DFT results

zinc-blende BN, C_N–Va_N complex, charge +1, spin 1/2, about Cs symmetry, nucleus: B with 3 N at 1.50 Å, with the most spin; r2SCAN on HSE06 geometries (remark: in a test radical the isotropic part was over 25% off the all-electron value); isotropic ¹¹B hyperfine coupling constant 40.7 MHz; b(¹¹B) (A∥ = a + 2b) 13.9 MHz